* Ti3BBi (P63/mmc): r2SCAN meta-GGA mean Bader basin volume (Ti) 12.0 Å³, mean Bader basin volume (B) 13.7 Å³, mean Bader basin volume (Bi) 31.3 Å³
* K5InMo4O16 (C2/c): r2SCAN meta-GGA mean Bader basin volume (K) 19.4 Å³, mean Bader basin volume (In) 11.8 Å³, mean Bader basin volume (Mo) 10.8 Å³, mean Bader basin volume (O) 17.0 Å³
* CaAl5 (P6/mmm): r2SCAN meta-GGA mean Bader basin volume (Ca) 14.9 Å³, mean Bader basin volume (Al) 20.6 Å³
* TlLaW2O8 (C2/m): r2SCAN meta-GGA mean Bader basin volume (Tl) 26.7 Å³, mean Bader basin volume (La) 18.1 Å³, mean Bader basin volume (W) 9.1 Å³, mean Bader basin volume (O) 14.1 Å³